{"formula": "amorphous mixed oxide of indium, gallium and zinc in the atomic proportions 1:2:1", "case": "Ga atom (bonded to 4 O; 3.71 Å from the defect) at interstitial H (charge -1; as a hydroxyl; nearest metals In at 2.5 Å, Zn at 2.6 Å, In at 2.7 Å, In at 2.7 Å and Zn at 2.8 Å)", "xc": "HSE06 on r2SCAN geometries", "remark": "such values missed their lab check; a learned potential made the glass; it may ionize in a larger cell; metals trap two of the electrons, and in HSE06 such forms are almost never as stable as charge +1; includes a lasting rearrangement of the glass", "⁷¹Ga C_Q [MHz]": 22.0}